Compound & Space group & System & observed & Functional & Remark & Result \\
\hline
diamond cubic silicon (001) & Fd-3m & H-terminated 21.7 Å slab & bulk Si (crystalline, Fd-3m): band gap = 1.1 eV & GGA-PBE & - & theoretical band gap 0.79 eV \\
AuW$_3$ & Fm-3m & - & - & GGA-PBEsol & - & near-Fermi-level density of states (DOS, window half-width ≈ 0.4 eV) 1.015 states/eV per atom \\
NiCu2Au & P2/m & - & - & EAM (force field) & - & bulk modulus K 112 GPa \\
B3Sb2As & Imm2 & - & - & SCAN & - & theoretical direct band gap 1.470 eV \\
YSc2N3 & C2/m & O substituting for N (site 2 of 2), 1 in 15 & - & r²SCAN & doubtful: it includes the strain energy of another functional's geometry & ΔE$_{sub}$ -3.21 eV \\
OS$_7$Sn$_4$ & P1 & - & - & MACE-MPA-0+D3(BJ) (machine-learned potential) & - & ΔE$_f$ -0.51 eV/atom \\
Co$_2$FeLa$_4$MnSi$_4$ & I-42m & - & - & GGA-PBEsol & - & ΔE$_f$ -0.67 eV/atom \\
aluminum monoxycarbide & Ima2 & As incorporated on the O sublattice (site 2 of 2), 1 of 8 replaced & - & HSEsol & - & theoretical occupied-unoccupied gap 0.000 eV \\
Ag$_6$InLiO$_4$ & R-3m & - & - & LDA & doubtful: it includes the strain energy of another functional's geometry & energy relative to the composition-weighted average of LiAg$_3$O$_2$ and InAg$_3$O$_2$ in their R-3m forms 35.73 meV atom⁻¹ \\
Ge$_2$InO$_7$Y & C2 & - & - & GGA-PBE & - & harmonic average of the effective mass of holes over crystal directions 1.488 m_0 \\
chromium trioxide & Ama2 & neutral missing O atom (site 3 of 3), 32 atoms per supercell & - & LDA & - & net spin magnetization integrated over the cell 2 μ_B; largest on-site spin moment 0.782 μ_B \\
TaNb3Cr8 & P3m1 & - & - & GGA-PBEsol & - & theoretical density 8.965 g/cc; average distance from each atom to its closest neighbor 2.538 Å; a-axis length 4.843 Å; c 7.986 Å; Ta–neighbour distance averaged over the 16 closest atoms 2.877 Å; Nb–neighbour distance averaged over the 16 closest atoms 2.878 Å \\